First-principles data

Formula; Space group; Functional; Remark; Bulk elastic modulus [GPa]
Mo6Pt7; #166; EAM (force field); doubtful: the cell is unstable against strain in DFT; 235
Hf3Rh5; #55; PET-OMAD-S (machine-learned potential); -; 198